Simulation summary

Q: What does r²SCAN+rVV10 give for the reaction O-Ge(OMe)3* + Te(SiMe3)2 → O-Ge(OMe)2(Te(SiMe3))* + SiMe3(OMe) (ligand swap with a co-reactant; following O-H* + Ge(OMe)4 → O-Ge(OMe)3* + MeOH; the grafted Ge is bonded to one O of the surface) on low-cristobalite SiO2(101) carrying 4.9 single (Q³) SiOH groups per 100 Å² (periodic cell with a 1.63 nm² cross section) (remark: charges from the smooth valence density)?
A: The net Bader charge of the reacting Ge at the TS is 2.12 e, the net Bader charge of the reacting O at the TS is -1.27 e, the net Bader charge of the reacting Te at the TS is -0.58 e and the net Bader charge of the reacting Si at the TS is 2.60 e.